Calculated properties

| Crystal | Symmetry | Case | Theory | Density of states within about 0.4 eV of the Fermi level [states/eV per atom] |
|---|---|---|---|---|
| Ti4BaS8 | R-3m | selenium-for-sulfur substitution (site 1 of 2), 12.5% Se | DFT-LDA | 0.550 |
| Mg8ScPt6 | R-3 | neutral Mg vacancy (11-fold site), 30-atom cell | r²SCAN | 0.361 |
| Ru4VNb3 | P4/mmm | - | HSEsol | 0.661 |
| HfZrBiSb | P-3m1 | - | GGA-PBEsol | 0.384 |